First-principles data

[r²SCAN] monoclinic HfO₂ (#14), Ni at an interstitial site (Niᵢ), spin state with total moment 0 μB for defect charge +2 and 1 μB for defect charge +1 (remark: such values missed their lab check): lattice relaxation energy in charge state +2, starting from the relaxed structure of charge state +1 = 1.18 eV, dimensionless Huang–Rhys coupling constant S for the defect relaxing in charge state +2 from its charge +1 geometry = 23, effective vibrational energy ħΩ of the charge +2 state along the +2/+1 configuration coordinate = 45 meV, lattice relaxation energy in charge state +1, starting from the relaxed structure of charge state +2 = 1.19 eV, dimensionless Huang–Rhys coupling constant S for the defect relaxing in charge state +1 from its charge +2 geometry = 26, effective vibrational energy ħΩ of the charge +1 state along the +2/+1 configuration coordinate = 41 meV